Simulation summary

[ωB97X-D3(BJ)] gaseous Hf(CH3O)3Br: molecular dipole moment = 3.86 D
[ωB97M-V without VV10//ωB97X-D3(BJ)] gaseous PtCl2(PMe3), name: dichloro(trimethylphosphine)platinum: molecular dipole moment = 6.29 D
[ωB97X-D3(BJ)] gaseous Nb(OOH)I4: molecular dipole moment = 2.04 D
[ωB97X-D3(BJ)] gaseous Pt(CH3)2F4: molecular dipole moment = 2.07 D
[ωB97X-D3(BJ)] gaseous Mo(PH2)Cl4: molecular dipole moment = 2.21 D
[ωB97X-D3(BJ)] gaseous PtHCl2I(CO)2: molecular dipole moment = 4.44 D
[rev-vdW-DF2] gaseous AlBi(tBu)3(Et)3, from the crystal with space group P21/c, 4 formula units per primitive cell: molecular dipole moment = 3.52 D, average Al–C bond length = 2.037 Å, average Bi–C bond length = 2.285 Å, average Al–Bi bond length = 2.984 Å
[ωB97X-D3(BJ)] gaseous Al(C2H5)2(NH2): molecular dipole moment = 0.38 D